DFT results

a freestanding HfO2 membrane with (100) faces and 8 cation layers, derived from the tetragonal P42/nmc polymorph (indexed with a = 3.6 Å, b = 3.6 Å, c = 5.2 Å, coverage of 1 NH3 per 37 Å² on each surface) was studied in PBEsol on r2SCAN+rVV10 geometries (remark: not checked against measurements; it may have no barrier to the lower form; rough, as the bare film leaves this phase; only metastable), where its E_ads per NH3 on the clean slab (negative if exothermic) equals -0.700 eV.
a free-standing ZrO2 slab (parent phase: polar orthorhombic Pca21, orientation: (001), cation layers: 2) (c as the polar axis, each termination takes up 2 H2O per cell of area 27 Å², terminations named for their as-cleaved polarity) was studied in HSE06 on r2SCAN+rVV10 geometries (remark: the same calculation in r2SCAN+rVV10 missed its lab check; the film left that phase as it relaxed, and what it became depends on the search; rough, as the bare film leaves this phase), where its E_ads per H2O on the clean slab (negative if exothermic) equals -1.073 eV.